* amorphous InGaZnO4, Ga atom (bonded to 4 O; 2.96 Å from the defect) at an O vacancy with one H 3.5 Å away (charge -1; as H on metal; the missing O was bonded to 3 In and 1 Ga; the metals nearest to the vacant site are In at 1.6 Å, In at 1.8 Å, In at 2.2 Å, Zn at 3.5 Å and Ga at 3.6 Å): r2SCAN (remark: not checked against measurements; a learned potential made the glass; metals trap two of the electrons, and in HSE06 such forms are almost never as stable as charge +1; without the cell's charged background, about 0.2 eV higher per unit of positive charge; with the core hole its sign may differ) initial-state Ga 1s binding-energy shift (relative to its element's mean in the defect-free film) -0.28 eV, initial-state Ga 1s binding-energy shift (relative to the same atom without the defect) -0.10 eV
* Ni3Si (trinickel silicide) in Pm-3m, no. 221, vacancy-nitrogen pair (V_Ni–N_i): PBEsol (remark: not checked against measurements) formation energy relative to that of N's most stable site (extreme Ni-rich limit, where a native defect costs no energy) 1.02 eV, formation energy relative to that of N's most stable site (extreme Si-rich limit, where a native defect costs no energy) 0.42 eV, formation energy relative to that of N's most stable site (chemical potentials midway between their two extremes) 0.72 eV
* oxygen-vacancy–fluorine complex near the interface of Al2SiO5-capped GaN(0001), 0.8 Å inside the a-Al2SiO5 layer, measured from interface 1 with the Ga-face (0001) of GaN: HISS (remark: one site in one model; a lower structure may be missing; not checked against measurements) binding energy (positive if bound) relative to a free F atom (Fermi level at the VBM of GaN) 3.41 eV, binding energy (positive if bound) relative to a free F atom (Fermi level at mid-gap of GaN) 5.43 eV
* hexagonal germanium dioxide, fluorine-aluminum pair (F_O–Al_Ge), q = -1, S = 1/2, approximately C1 symmetry: r²SCAN on HSE06 geometries (remark: this charge is never the stable one) net spin on all the Al atoms 0.00 electrons, net spin on all the F atoms 0.12 electrons, net spin on all the Ge atoms 0.49 electrons, net spin on all the O atoms 0.39 electrons
* near-interface V_O, SiO2 on the polar faces of Al0.25Ga0.75N, 1.4 Å deep in a-SiO2 beyond interface no. 1 (metal-polar Al0.25Ga0.75N(0001)), 1 Ga and 2 Si around the site: HSE06 (remark: one site in one model; a metastable level; includes a wider rearrangement of the stack; this method missed its lab check; includes rebonding) vertical level above valence band of Al0.25Ga0.75N (charge -2 to -1) 1.68 eV, relaxation energy after the vertical transition (charge -2 to -1) 1.26 eV, mass-weighted displacement ΔQ between the charge states (-1/-2) 9.7 amu^½ Å
* InP (indium phosphide) in F-43m, no. 216, Mg_In at the In core of the 30° Shockley partial dislocation, Burgers vector 1/6⟨112⟩, line along ⟨110⟩, glide plane (111), core structure: glide set, with its core atoms paired along the line, one defect per 16.7 Å of line: r2SCAN (remark: this method missed its lab check in Si; includes the potential of a charged line, which depends on the cell) binding energy to the dislocation (positive if they attract, Fermi level 0.56 eV above the valence band) 0.65 eV, binding energy to the dislocation (positive if they attract, Fermi level 1.01 eV above the valence band) 0.03 eV
* aqueous reaction in which Br2 oxidizes the germanium cluster model GeH(GeH3)2-H at its Ge–H bond, one-step oxidation pathway at c_etchant = 1 M, model with 3 additional explicit H₂O: ωB97M-V/SMD//B3LYP-D4 (remark: this method missed its lab check) Gibbs energy of the product complex relative to the separated reactants (25 °C) -203.4 kJ/mol
* TiSi2 in Fddd, Ir migration by the vacancy mechanism, on Ti's site, paired with a vacancy of Ti, axes a < b < c: optB86b-vdW on r²SCAN geometries (remark: not checked against measurements) solute-vacancy binding energy (positive if they attract) 0.44 eV
* Si(100)-(2×1), with one Cl on each dimer atom, F atom (in F2S, which has no bond to the surface; bonded to S; one of 2 alike) of reacted SF4 (split into F2S (with no bond to the surface) and 2 × F (on Si)), coverage 0.85 per nm²: r²SCAN on r²SCAN+rVV10 geometries (remark: other products may be lower; less sure, as electrons probably drifted into a level that the hole pulls down) Bader charge of F (with the core hole, counting its charge) 0.04 e, adsorbate's gain of Bader electrons with the core hole (which overstates the charge transfer) 0.21
* fluorinated bixbyite In2O3(111) slab with 3.4 bridge-site F atoms per nm² of surface, surface O atom (bonded to H and 3 In; donating an H bond to O; 0.9 Å below the adsorbate-free surface's top heavy atom) beside reacted acetylacetone (enol) (split into C5H7O2 (on In) and H (on O)), areal coverage of 0.56 per square nanometer: r²SCAN+rVV10 (remark: other products may be lower) bond length O-H 0.98 Å, shortest bond length O-In 2.18 Å, longest bond length O-In 2.37 Å, hydrogen-bond length from H to its acceptor (donated to O) 1.86 Å
* uncoated AlN(10-10) substrate, ordered monolayer of the amine C12H27N (R-NH2 → RNH2*, R = dodecyl), coverage 2.59 molecules nm⁻², 2 per surface cell: r²SCAN+rVV10 on rev-vdW-DF2 geometries (remark: not checked against measurements; protons moved, so the layer isn't quite the equation's product) reaction energy per molecule (from the uncoated surface and the gas, negative if favourable) -3.55 eV
* monoclinic zirconia, carbon-for-oxygen substitution (C_O), O site surrounded by 4 Zr atoms averaging 2.21 Å away, m_tot(q = +1) = 1 μB, m_tot(q = 0) = 0 μB, q = +1 not in its ground-state configuration: HSE06 (remark: one charge is never the lowest (negative U)) mass-weighted displacement ΔQ between the charge states (+1/0) 2.77 amu^½ Å, largest displacement of an atom between the charge states (+1/0) 0.34 Å
* CH2 on trimethylsilylated α-cristobalite SiO2(101) (2.4 OSiMe3 and 2.4 OH per nm²), coverage 0.61 per nm², reacted: C2H5 (with CH3 from the surface, on Si): RPBE-D3//r²SCAN+rVV10 (remark: not checked against measurements; one of several forms of this termination; other products may be lower) reactive adsorption energy from the gas (negative if exothermic) -4.27 eV
* bare Rh(111) surface, ordered monolayer of the sulfonic acid C18H38O3S (R-SO3H → RSO3* + ½ H2, R = octadecyl), coverage 3.22 molecules nm⁻², 1 per surface cell: r²SCAN+rVV10 on rev-vdW-DF2 geometries (remark: this kind of calculation missed its lab check; such changes were mostly too negative) change in work function on coating -0.14 eV
* atomic I adsorbate on Si-terminated TaSi2(10-12) with a preadsorbed Si density of 11.8 per nm², slab cell with a surface area of 1.53 nm²: rev-vdW-DF2 (remark: this method missed its lab check on clean surfaces; the surface itself rearranges) change in adsorption energy from the clean surface (positive if weaker) 0.13 eV
* Hf0.5Zr0.5O2 in the tetragonal P42/nmc structure with Ba replacing 6.25% of the cations, charge-balanced by vacancies on 3.12% of the O sites, film constrained in plane to the (001) net of the polar phase, biaxially strained by 0%, own lowest-energy orientation, alloy modeled by one Hf15Zr15Ba2O62 SQS: PBEsol (remark: not checked against measurements; the tetragonal cell is distorted, and is tetragonal only on average) mean optical permittivity 5.24
* NH2 adsorbed on the Mo(110) surface with 1.7 preadsorbed acetylacetonate ligands per nm², 1.75 nm² cell, acac: acetylacetonate: optB88-vdW//rev-vdW-DF2 (remark: the same calculation in rev-vdW-DF2 missed its lab check on clean surfaces; the search may have missed a lower arrangement of the layer) formation energy (against NH3(g) and H2(g)) -1.24 eV
* reaction Co(tmeda)Cl2* → Co(CH3N(CH3)CH2CHN(CH3)CH3)Cl2* + H* on Si-terminated CoSi2(111), tmeda: tetramethylethylenediamine: harmonic transition-state theory on r²SCAN+rVV10//rev-vdW-DF2 (remark: the same calculation in rev-vdW-DF2 missed its lab check on barriers; the barrier may be far too high, as the path may not begin at the reactant's lowest pose; only an estimate, as no saddle converged) log10 of the forward rate constant in s⁻¹ (200 °C) -1.6, log10 of the forward rate constant in s⁻¹ (300 °C) 0.9, log10 of the forward rate constant in s⁻¹ (400 °C) 2.7, log10 of the reaction probability per collision from the gas (300 °C) 0.0
* zb-ZnO:Si with Si on 2.08% of cation sites and compensating cation vacancies on 2.08%, fully relaxed Zn46SiO48 supercell, one special quasi-random structure: r²SCAN+rVV10 effective coordination number of Zn 3.9, mean bond length of Zn 1.963 Å, effective coordination number of Si 4.0, mean bond length of Si 1.652 Å, effective coordination number of O 3.8, mean bond length of O 1.942 Å
* clean rutile SnO2 (110) surface, ordered monolayer of the phosphonic acid C11H23O3P (R-PO(OH)2 → RPO3H* + H*, R = undec-10-enyl, H* on a surface anion), coverage 4.66 molecules nm⁻², 2 per surface cell: optB88-vdW on rev-vdW-DF2 geometries (remark: this kind of calculation missed its lab check; sensitive to the slab's thickness; such changes were mostly too negative; not every molecule is bonded to the surface; protons moved, so the layer isn't quite the equation's product) change in work function on coating (the step in the vacuum level, with no band bending) -1.78 eV
* unsupported 6-cation-layer ZrO2 (101) slab cleaved from the tetragonal P42/nmc phase, Miller-indexed on a 3.6 × 3.6 × 5.2 Å cell, no adsorbates, 1 La and 1 F on Zr and O sites respectively per 45 Å² cell in the outermost cation layer: r²SCAN+rVV10 (remark: not checked against measurements) mean change on doping in the bond vectors of cation layer 1 (counted from the face near the dopants) 0.36 Å, mean change on doping in the bond vectors of cation layer 2 (counted from the face near the dopants) 0.12 Å, mean change on doping in the bond vectors of cation layer 3 (counted from the face near the dopants) 0.04 Å, mean change on doping in the bond vectors of cation layer 4 (counted from the face near the dopants) 0.01 Å, mean change on doping in the bond vectors of cation layer 5 (counted from the face near the dopants) 0.01 Å, mean change on doping in the bond vectors of cation layer 6 (counted from the face near the dopants) 0.01 Å
* Ga dangling bond (backed by two As and one O) with added SH near the interface of Al2O3 on cation-terminated In0.5Ga0.5As(001), 0.3 Å deep in In0.5Ga0.5As, measured from interface 2, its cation-terminated (001) bottom face adjoining Al2O3: TASK (remark: one site in one model; shallow levels aren't counted; a lower structure may be missing; the passivant also bonds to other atoms) stable charge across the gap of In0.5Ga0.5As 0.00 e
* polar Pca2₁ Hf0.5Zr0.5O2 with cation-site fractions of 6.25% Al and 6.25% Ta, film constrained in plane to the (001) net of the polar phase, biaxially strained by -2%, own lowest-energy orientation, alloy modeled by one Hf14Zr14Al2Ta2O64 SQS: HSE06 on r²SCAN+rVV10 geometries (remark: not checked against measurements) energy relative to the polar Pca21 film -19.6 meV per formula unit
* β-gallium oxide in C2/m, no. 12, tin-magnesium pair (Sn_Ga–Mg_Ga), charge +1, spin 1/2, on the Ga site with 6 O at a mean 2.00 Å and the Ga site with 6 O at a mean 2.00 Å, about C1 symmetry, nucleus: O with 2 Ga at 1.81 to 1.82 Å and 1 Mg at 1.98 Å, 2.89 Å from the atom with the most spin: HSE06 isotropic ¹⁷O hyperfine coupling a -4.99 MHz, axial ¹⁷O hyperfine coupling b (A∥ = a + 2b) -5.07 MHz, quadrupole coupling eQVzz/h of ¹⁷O 5.63 MHz, field-gradient asymmetry η 0.54, net spin on the atom (in its Voronoi cell) 0.027 electrons, net s spin on the atom (in its PAW sphere) 0.001 electrons
* GaN(0001), with three F for every four top Ga atoms, after replacing 2.9 N per nm² by 3 F each, 1.05 nm² cell: r²SCAN+rVV10 (remark: a rebuilt layer, which a real surface needn't reach; the polar slab has an unscreened field) mean Bader charge before the modification (lifted surface Ga bonded to 3 F of the added atoms) 1.79 e, mean Bader charge after the modification (lifted surface Ga bonded to 3 F of the added atoms) 2.17 e, mean length of the intact back bonds to F before the modification (lifted surface Ga bonded to 3 F of the added atoms) 1.964 Å, mean length of the intact back bonds to F after the modification (lifted surface Ga bonded to 3 F of the added atoms) 1.923 Å
* In-Zn-O in the amorphous phase (In:Zn at. ratio 1:1), In atom (neighbours O at 2.13, 2.15, 2.21, 2.22 and 2.28 Å; H at 1.93 Å; nearest metal Zn at 3.13 Å; 1.92 Å from the defect) at an O vacancy holding one H (charge +1; as H on metal; the missing O was bonded to 3 In; nearest metals In at 1.9 Å, In at 2.3 Å, In at 2.6 Å, Zn at 3.3 Å and Zn at 3.3 Å): r²SCAN ΔSCF (remark: not checked against measurements; a learned potential made the glass; includes a lasting rearrangement of the glass; without the cell's charged background, about 0.2 eV higher per unit of positive charge) core-level In 3d binding-energy shift (relative to its element's mean in the defect-free film) -0.12 eV
* zinc blende gallium arsenide, oxygen-gallium pair (O_As–Ga_As), q = 0, S = 1/2, approximately C1 symmetry: PBEsol on HSE06 geometries net spin on all the As atoms 0.43 electrons, net spin on all the Ga atoms 0.56 electrons, net spin on all the O atoms 0.00 electrons
* oxygen vacancy (V_O) close to the interface between amorphous HfO2 and amorphous Al2O3, 1.9 Å into the a-HfO2 from interface 1: TASK (remark: one site in one model; a metastable level in HSE06; the same calculation in HSE06 missed its lab check) transition level above valence band of amorphous HfO2 (+1/0) 3.71 eV, transition level above valence band of amorphous HfO2 (0/-1) 3.84 eV, transition level above valence band of amorphous HfO2 (-1/-2) 4.20 eV
* rhombohedral barium titanate, zinc-for-barium substitution (Zn_Ba): r²SCAN with HSE06 band edges (remark: the carriers may be the host's own; a charge may not be stable; the host's gap is unsure; the carriers probably lie mostly on the host's atoms) transition level above valence band (+4/+2) 0.63 eV, transition level below conduction band (+4/+2) 3.33 eV, transition level above valence band (+2/0) 0.80 eV, transition level below conduction band (+2/0) 3.16 eV
* gaseous W(C2Me2)(CO)5, name: (2-butyne)pentacarbonyltungsten: ωB97X-D3(BJ) zero-point energy 3.494 eV
* rock salt ZnO with S on 2.08% of the anion sites, fully relaxed Zn48O47S supercell: HSE06 on r²SCAN+rVV10 geometries (remark: the same calculation in r2SCAN+rVV10 missed its lab check) energy relative to the wurtzite phase 283.3 meV per formula unit
* the aqueous cleavage of the Si-Ge bond of Si(GeH3)(SiH3)(OH)-GeH3 (a cluster model of SiGe) by HF, 3 further explicit waters, etchant at 1 mol/L, associative path: ωB97M-V/SMD//B3LYP-D4 (remark: this method missed its lab check; ωB97M-V's barriers for Ge and SiGe are far above those from measured etch rates) Gibbs energy barrier at 25 °C (largest rise from the reactants or any minimum reached first) 72.0 kJ/mol, log10 of the Eyring rate per bond in s⁻¹ (25 °C, 1 mol/L of etchant) 0.2, log10 of the second-order Eyring rate constant per bond in L mol⁻¹ s⁻¹ (25 °C, dilute limit) 0.2